Computed values

amorphous SiO2 with 4.1 OH per nm², reaction [C4H7O2]* + Ru(tmm)(CO)3 → [C4H7O2]Ru(tmm)(CO)2* + CO (Ru(tmm)(CO)3 = tricarbonyl(trimethylenemethane)ruthenium) at a full inhibitor layer of butanoic acid (bound by nPrCOOH + OH* → C4H7O2* + H2O; 3.4 per nm²), less one molecule per cell,, 1.45 nm² cell, gas at 10 Pa by transition-state theory on HSE06-D3(BJ)//r2SCAN+rVV10 (remark: not checked against measurements; an unconfirmed saddle; one patch of a glass that a learned potential made; the separated products may be too high; the slab has a lower form; with estimated vibrations) => log10 of the net rate per site in s⁻¹, ignoring competing reactions (150 °C) -15.3, log10 of the net rate per site in s⁻¹, ignoring competing reactions (250 °C) -12.7, log10 of the net rate per site in s⁻¹, ignoring competing reactions (350 °C) -10.9
a-Si3N4 with an areal density of 4.3 per nm² for NH2 and 4.3 per nm² for NH, reaction RuO4 → RuO4* (in which the surface's Si-N bond parts) at a full inhibitor layer of pivalic acid (bound by tBuCOOH + NH2* → C5H9O2* + NH3; 3.4 per nm²), 1.16 nm² supercell, gas pressure 10 Pa by transition-state theory on rev-vdW-DF2//r2SCAN+rVV10 (remark: not checked against measurements; a structure isn't fully relaxed; from a constrained structure, not a true saddle; its edge-sharing tetrahedra may be unusually reactive; its electronic state is in doubt; one patch of a glass that a learned potential made; other bonds change too; the final products' energy is unknown; the slab has a lower form; with estimated vibrations) => log10 of the net rate per site in s⁻¹, ignoring competing reactions (150 °C) -47.5, log10 of the net rate per site in s⁻¹, ignoring competing reactions (250 °C) -38.3, log10 of the net rate per site in s⁻¹, ignoring competing reactions (350 °C) -32.0
Ru (0001), bare, reaction MoO2Cl2 → MoO2Cl* + Cl* at a full inhibitor layer of aniline (bound by aniline → C6H6N* + ½ H2; 1.9 per nm²), 1.57 nm² supercell, gas pressure 10 Pa by transition-state theory on rev-vdW-DF2//r2SCAN+rVV10 (remark: not checked against measurements; an upper limit; with estimated vibrations) => log10 of the net rate per site in s⁻¹, ignoring competing reactions (250 °C) 4.2, log10 of the net rate per site in s⁻¹, ignoring competing reactions (400 °C) 4.2, log10 of the net rate per site in s⁻¹, ignoring competing reactions (550 °C) 4.1
W(110) with a (2×1) array of threefold-coordinated O adatoms at a coverage of 0.5 ML, reaction SiMe3(NMe2) → SiMe3* + NMe2* (SiMe3(NMe2) = (dimethylamino)trimethylsilane), 1.13 nm² supercell, gas pressure 10 Pa by transition-state theory on r2SCAN+rVV10 (remark: this method missed its lab check on sticking probabilities; with estimated vibrations) => log10 of the net rate per site in s⁻¹, ignoring competing reactions (150 °C) -2.0, log10 of the net rate per site in s⁻¹, ignoring competing reactions (250 °C) -2.3, log10 of the net rate per site in s⁻¹, ignoring competing reactions (350 °C) -2.5, log10 of the net rate per site in s⁻¹, ignoring competing reactions (450 °C) -3.0
amorphous Al2O3 surface with an OH density of 7.2 nm⁻², reaction [C4H12NSi]* + Ru(tmm)(CO)3 → [C4H12NSi]Ru(tmm)(CO)2* + CO (Ru(tmm)(CO)3 = tricarbonyl(trimethylenemethane)ruthenium) at a full inhibitor layer of bis(dimethylamino)dimethylsilane (bound by SiMe2(NMe2)2 + H* → SiC4H12N* + C2H7N; 1.8 per nm²), less one molecule per cell,, 1.11 nm² supercell, gas pressure 10 Pa by transition-state theory on optB88-vdW//r2SCAN+rVV10 (remark: not checked against measurements; an unconfirmed saddle; one patch of a glass that a learned potential made; the slab has a lower form; with estimated vibrations) => log10 of the net rate per site in s⁻¹, ignoring competing reactions (150 °C) -13.5, log10 of the net rate per site in s⁻¹, ignoring competing reactions (250 °C) -11.0, log10 of the net rate per site in s⁻¹, ignoring competing reactions (350 °C) -9.2